DFT results

[HSE06] Ir1 Mo1 O6 Ru1 (space group P3m1, no. 156): DOS within ~0.2 eV of EF = 0.161 states/eV per atom, spin polarization around the Fermi energy = 20.15 %, C11 = 400.1 GPa, C12 = 366.1 GPa, C13 = 202.1 GPa, C33 = 558.6 GPa
[vdW-DF3-opt1] V3Cu2 (space group I4/mmm), at 6 GPa: DOS within ~0.2 eV of EF = 0.713 states/eV per atom